r2SCAN on an unrelaxed geometry taken from a crystal run on gaseous Pd(C11H11N2)(acac) (C11H11N2 has SMILES Cc1cc(C)c(-c2ccccn2)[n-]1), from the crystal with space group P21/c, 8 formula units per primitive cell finished: energy difference E(S = 1) minus E(S = 0) = 228 kJ/mol